First-principles data

With DFT-PBEsol, we obtain for S diffusion along the coincidence interface of Rh(111) with N-terminated wurtzite AlN(000-1) (matched at 4:3 surface cells, rotated by 30°, AlN strained by -0.1% and -0.1%) (remark: the same calculation in r2SCAN missed its lab check; an idealized interface; may depend on the cell's width) an energy of the S_Rh–v_Rh pair above the most favourable S configuration there of 0.27 eV.